Calculated properties

1. MoTa in contact with amorphous HfO2: DFT (r2SCAN) (remark: a learned potential made the glass; this method failed a lab check: effective work function on HfO₂) effective work function 3.78 eV
2. PtRe in contact with amorphous Al2O3: DFT (r2SCAN) (remark: a learned potential made the glass; this method failed a lab check: effective work function on HfO₂) effective work function 4.88 eV